Calculated properties

Crystal  Symmetry  Method  Remark  Electronic DOS in a window of about ±0.4 eV centered on the Fermi energy [states/eV per atom]  Near-EF spin polarization [%]  Largest local magnetic moment (spin contribution) [Bohr magnetons]
hafnium vanadium nitride (Hf3VN4)  Pm-3m, No. 221  LDA  not the ground state  0.487  27.46  1.335